First-principles data

## monoclinic HfO2 (P21/c), interstitial F next to interstitial H, net spin 1 μB at charge -1 and 0 μB at charge -2, in a metastable form at charge -1
HSE06 hybrid DFT results
remark: one charge is never the lowest (negative U); the pair isn't bound at some charges; the host also self-traps holes; such energies were too low in their lab check
vertical emission energy if radiative (hole capture at charge -2): 1.15 eV
vertical photoionization energy (hole release from charge -1): 4.88 eV

## rutile TiO2 (P42/mnm), vacancy of O next to a vacancy of Ti, charge -1, spin 1/2, about C1 symmetry, nucleus: O with 2 Ti at 1.98 to 2.01 Å, with the most spin
HSE06 hybrid DFT results
remark: this charge is never the stable one
principal ¹⁷O hyperfine value (smallest in size): 81.3 MHz
principal ¹⁷O hyperfine value (middle in size): 83.0 MHz
principal ¹⁷O hyperfine value (largest in size): -299 MHz
core-polarization part of the isotropic ¹⁷O hyperfine coupling: 111 MHz

## gaseous digermane (Ge2H6), Ge atom (bonded to 3 H and Ge; one of 2 alike), isolated molecule
r2SCAN on r2SCAN+rVV10 geometries results
Bader charge of Ge (ground state): 0.93 e
Bader charge of Ge (with the core hole, counting its charge): 0.86 e

## MoBr₃ on the Mo/Si-terminated (110) surface of tetragonal MoSi₂
detailed balance with unit sticking on rev-vdW-DF2 results
remark: this method missed its lab check on binding energies
log10 of the desorption rate constant in s⁻¹ (200 °C): -35.7
log10 of the desorption rate constant in s⁻¹ (300 °C): -26.3
log10 of the desorption rate constant in s⁻¹ (400 °C): -19.7

## NH₂/H-terminated AlN(101̄0), with one NH₂ per surface Al and one H per surface N, reaction N-H* + SiH(NMe2)3 → N-SiH(NMe2)2* + HNMe2 (first ligand exchange), 0.93 nm² cell
HSE06-D3(BJ)//r2SCAN+rVV10 results
remark: r2SCAN+rVV10 missed its lab check on barriers; other bonds change too
activation barrier (from the adsorbed state): 1.29 eV
transition-state energy (relative to the separated reactants): 0.55 eV
reverse barrier (from the adsorbed products): 1.44 eV
overall barrier (largest rise from any state to a later one, desorption included): 1.29 eV

## rocksalt-structured Al₀.₆₇Sc₀.₃₃N with 4.17% of its cation sites taken by Zn and 4.17% by Ti, stress-free, one quasi-random Al28Sc16Ti2Zn2N48 cell
HSE06 on r2SCAN+rVV10 geometries results
remark: this method missed its lab check
theoretical band gap (counting any defect levels): 2.21 eV

## orthorhombic LuPdGa (Pnma), r2SCAN structure, axes b < a < c
LAK results
ballistic conductance per area (across the (001) plane): 0.389 ×10¹⁵ S/m²
ballistic conductance per area (across the (100) plane): 0.590 ×10¹⁵ S/m²
ballistic conductance per area (across the (010) plane): 0.562 ×10¹⁵ S/m²
ballistic conductance per area (across the (110) plane): 0.606 ×10¹⁵ S/m²
ballistic conductance per area (across the (101) plane): 0.543 ×10¹⁵ S/m²
ballistic conductance per area (across the (011) plane): 0.528 ×10¹⁵ S/m²

## hcp Ru(0001) / 7.2 F atoms per nm² / CsCl-type RuAl(110) junction, listed from the bottom up, matched at 15:8 surface cells, strained by up to 2%, close-packed rows parallel
r2SCAN meta-GGA results
remark: an idealized interface; a lower structure may exist
mean Bader charge of the interlayer's F atoms: -0.96 e
shortest F-Al distance: 1.78 Å
shortest F-Ru distance: 2.59 Å